{"compound": "hexagonal NbTaSe2Te2", "space_group": "P-6m2, #187", "system": "neutral Te on the Se site, 24-atom cell, from the pure elements", "method": "PBE+D3(BJ)", "formation energy [eV]": 0.60}
{"compound": "Hf4C3N", "space_group": "Pm-3m", "system": "neutral Hf vacancy (next to 6 C), 32-atom cell, from the pure elements", "method": "revTPSS", "remark": "doubtful: it includes the strain energy of another functional's geometry", "formation energy [eV]": 8.70}
{"compound": "cuprite cuprous oxide", "system": "neutral Cu vacancy, 24-atom cell, O-rich", "method": "PBE", "remark": "doubtful: it includes the strain energy of another functional's geometry", "formation energy [eV]": -0.51}
{"compound": "trigonal VMoS3Se", "space_group": "P3m1, #156", "system": "neutral S vacancy (site 3 of 3), 24-atom cell, from the pure elements", "method": "PET-OMat-S (machine-learned potential)", "remark": "doubtful: it includes the strain energy of another functional's geometry", "formation energy [eV]": 2.88}